Computed values

* Hf-terminated SrHfO3(101) with a Mg(0001) overlayer: r2SCAN+rVV10 with HSE06 band edges Schottky barrier height for electrons 1.39 eV
* monoclinic Nb2Se(100)/cubic GaAs(110) stack: r2SCAN+rVV10 (remark: this method failed a lab check: work of separation) work of separation 1.12 J m⁻²
* half-Heusler LiAlGe(110)/half-Heusler LiAlSi(110): r2SCAN+rVV10 with HSE06 band edges VBO (LiAlGe relative to LiAlSi) 0.247 eV, CBO (LiAlGe relative to LiAlSi) 0.109 eV
* hexagonal WC(10-10) deposited on trigonal La2O3(01-11), coincidence cell 3: r2SCAN+rVV10 with HSE06 band edges (remark: this method failed a lab check: a barrier's change between two metals on one substrate) Schottky barrier height for electrons 2.91 eV, Schottky barrier height for holes 2.37 eV
* potassium aluminum oxide (K3AlO3) (C2/m): DD-RSH-CAM computed VBM–CBM gap 7.0 eV
* Ir(111) on TiO2(001) (anatase structure): r2SCAN+rVV10 (remark: this method failed a lab check: a work of adhesion's change between two substrates) work of separation 1.27 J m⁻², adhesion work (no more than twice the surface energy of the metal) 1.27 J m⁻², equilibrium contact angle 124 deg
* GeNbTe6 (Pm): r²SCAN density 6.50 g/cm³, energy relative to competing phases 134 meV/atom, cohesive energy per atom 3.11 eV/atom, DOS at the Fermi level 0.37 per eV per atom
* rhombohedral ZnPtF6(01-12)/cubic Si(110), coincidence cell 2: r2SCAN+rVV10 with HSE06 band edges VBO (ZnPtF6 relative to Si) -3.15 eV, CBO (ZnPtF6 relative to Si) 0.00561 eV
* BaSeO4 (Pnma): G0W0@r2SCAN (with r2SCAN's spin-orbit coupling added) smallest direct bandgap in single-shot GW (G₀W₀) with spin–orbit effects 7.52 eV, computed offset of the smallest direct gap above the band gap in G0W0 with SOC 0.04 eV
* tetragonal CsAuCl3(112)/anosovite-type Ta3N5(001): r2SCAN+rVV10 with HSE06 band edges VBO (CsAuCl3 relative to Ta3N5) 0.216 eV, CBO (CsAuCl3 relative to Ta3N5) -1.18 eV
* I4/mmm Ca4Sb2O(001) on Pm-3m BaSnO3(100): r2SCAN+rVV10 work of separation 1.52 J m⁻², shortest interatomic distance across the interface 2.35 angstrom, dipole-induced potential shift at the interface 0.736 eV
* Sr-terminated SrZrO3(101) with an Ir(001) overlayer: r2SCAN+rVV10 with HSE06 band edges Schottky barrier height for electrons 1.96 eV